Formula	Space group	System	Functional	Remark	Result
IrNb9S20	P-1, triclinic	-	r2SCAN+rVV10	-	dNN(Nb–S) 2.34 angstrom; dNN(Ir–S) 2.40 angstrom
double perovskite Ba2YSbO6	-	Zr_Y defect	DD-RSH-CAM	-	trap level Et − Ev (+1/-1) 5.53 eV; trap depth Ec − Et (+1/-1) 1.62 eV
Na4HgP2	R-3m, rhombohedral	P_Hg defect	r2SCAN+rVV10 with HSE06 band edges	-	unpaired electron count at charge +1 0.00; unpaired electron count at charge 0 1; unpaired electron count at charge -1 0.00
SrZr(BO3)2	R-3	(0001) surface, ending in half a plane of Sr over BO3	DFT (r2SCAN)	-	occupied surface-state energy relative to the VBM 0.28 eV; direction-averaged surface stress (tensile positive) -2.8 N/m
MgBeSi2P4	I-4, tetragonal	Al_Mg defect, at the chemical potential limit most favorable to the defect	r2SCAN with HSE06 band edges	-	ΔHf (EF = E_VBM + Eg/2) -0.58 eV
TiSn3O8	Immm, orthorhombic	-	DFT (r2SCAN)	-	hull distance 28 meV atom⁻¹; cohesive energy Ec 5.31 eV/atom; density 6.30 g/cm³; heat of formation with spin-orbit effects included -2.200 eV/atom
GdFeO3-type BiRhO3	-	(100)-oriented surface, outermost layer 2 O, subsurface Bi, from the bulk band edges	DFT (r2SCAN)	-	ionization potential (IP) 5.10 eV
MgZn2O3	Imm2, orthorhombic	Li_Mg defect	DD-RSH-CAM	further charges may be stable	trap level Et − Ev (0/-1) 1.87 eV; trap depth Ec − Et (0/-1) 3.04 eV